Simulation summary

| crystal | symmetry | case | functional | remark | percentage of ballistic conductance due to states more than 75% localized within 5 Å of the surface [%] |
|---|---|---|---|---|---|
| tantalum monoarsenide | I4<sub>1</sub>md | freestanding 2.93 nm thick membrane with (001) surface orientation, made, 20 atomic layers, unlike faces with the top one Ta-terminated, 300 K, current along the less conductive in-plane <100> axis, by projection on atomic spheres | DFT (r2SCAN) | magnetic here, unlike the bulk, perhaps spuriously | 39 |